Formula & Space group & System & Method & Remark & Result & measured \\
\hline
Pd5Au4Ag2 & P-1 & - & SevenNet-l3i5 (machine-learned potential) & - & atomic volume 16.8 A^3/atom & - \\
InSiO3 & #162 & - & HSE06 & - & calculated band gap 3.32 eV & - \\
CaNbO3 & Pnma & (001) surface, 8.2 Å film & PBEsol & - & surface energy per unit area 1.35 J m⁻² & - \\
HfTi3As2P2 & #156 & substitutional carbon impurity at the phosphorus site (next to 6 Ti), 1 in 8 & r²SCAN & - & lattice constant a 3.571 angstrom; lattice constant c 11.98 angstrom; average distance from the dopant site to its 6 nearest neighbors 2.218 angstrom; change in cell volume per atom -1.942 % & - \\
Ge3Se2Te & #11 & - & PBEsol & - & minimum nearest-neighbour distance 2.671 angstrom & - \\
Ti2Ga5(100) surface & #127 & 18.1 Å film & r²SCAN & - & average nearest-neighbor distance ⟨dNN⟩ 2.671 angstrom; film thickness (nucleus to nucleus) 17.23 angstrom; minimum nearest-neighbour distance 2.470 angstrom & - \\
Ga3AlPAs3(11-20) surface & #156 & 9.9 Å film & PET-OMAD-S (machine-learned potential) & - & surface energy per unit area 0.65 J m⁻² & - \\
InGaSSe(100) surface & #10 & 14.2 Å film & EV93 & - & vacuum work function 4.91 eV & - \\
IrRhNi2Al4 & P4/mmm & Cu substituting for Ni, 1 in 8 & LDA & doubtful: it includes the strain energy of another functional's geometry & ΔE_sub 0.86 eV & - \\
Rh4Zn3Sb & #139 & substitutional cadmium impurity at the antimony site, 1 in 4 & r²SCAN & - & ΔE_sub 0.88 eV & - \\
IrRh2Al3 & #123 & - & r2SCAN+SOC & doubtful: it includes the strain energy of another functional's geometry & E_f -1.11 eV atom⁻¹ & - \\
Pt5CdP & P4/mmm & neutral P-on-Pt antisite (11-fold site), 28-atom cell & PBEsol+SOC & - & electronic density of states near the Fermi level (within about 0.4 eV) 0.355 states/eV per atom & - \\
Be3N2(10-10) surface & #194 & 9.8 Å film & HSE06 & - & valence band maximum below the vacuum level 5.73 eV & - \\
Ge4N4SO & #8 & - & HSE06 & - & atomic volume 14.6 A^3/atom & - \\
Ag2Au2AsP3O8 & #6 & - & r2SCAN+D3(BJ) & - & atomic volume 15.1 A^3/atom & - \\
Co2Ag3Cu(11-20) surface & #156 & 4.0 Å film & r²SCAN & - & surface energy per unit area 1.27 J m⁻² & - \\
ScIBr & #11 & atomically thin sheet, 3 layers & rVV10 & doubtful: the cells may differ in a second way, such as a distortion that only some of them made, so their differences needn't come from the stated change & electronic density of states near the Fermi level (within about 0.2 eV) 0.753 states/eV per atom & - \\
In4AlP5(100) surface & #119 & 8.2 Å film & PBEsol & - & E_vac − E_CBM 4.08 eV & - \\
Ir3Ni & #123 & neutral missing iridium atom (next to 12 Ir), 32-atom cell & PBEsol & - & electronic density of states near the Fermi level (within about 0.4 eV) 1.225 states/eV per atom & - \\
BaCu2In & #194 & - & LDA & doubtful: it includes the strain energy of another functional's geometry & E_f -0.14 eV atom⁻¹ & - \\
InSb-IV & #63 & - & LDA & doubtful: it includes the strain energy of another functional's geometry & E_f -0.02 eV atom⁻¹ & InSb (F-43m): formation enthalpy -7.44 kcal/mol, or -0.161 eV/atom (298 K) \\
SnGe & #2 & substitutional antimony impurity at the tin site (site 2 of 3), 1 in 12 & HSE06 & - & electronic density of states near the Fermi level (within about 0.4 eV) 0.157 states/eV per atom & - \\
CoGa2 & #70 & - & MACE-MPA-0 (machine-learned potential) & - & bulk modulus 108 GPa & - \\
CaBi2S4 & #166 & atomically thin sheet, 2 layers & PBEsol+D3 & - & calculated band gap 1.27 eV & - \\